Simulation summary

* low quartz (silicon dioxide), complex of N incorporated on the O sublattice and C incorporated on the O sublattice: DFT-HSE06 (remark: C_O–N_O(-1) has rearranged away from the named sites; C_O–N_O(-1) may not be converged) metastable transition level above valence band (-1/-2) 7.00 eV, metastable transition level below conduction band (-1/-2) 0.79 eV
* alpha-gallium orthophosphate(10-11) slab, outermost layer half a plane of Ga, subsurface GaO, from the bulk band edges: DFT-HSE06 electron affinity 3.36 eV
* La3CuGeSe7 in P63, no. 173, Se vacancy, site 6c at 0.1 0.58 0.26, in the growth that favours it most: r2SCAN+rVV10 with HSE06 band edges (remark: further charges may be stable) formation energy with Fermi level in mid gap 1.06 eV
* SrCaVF6(10-10) slab in P-31c, no. 163, outermost layer Ca (out of CaVF2), subsurface 2 F, VF2 (out of CaVF2) and 2 F, from the bulk band edges: DFT-HSE06 ionization potential 3.25 eV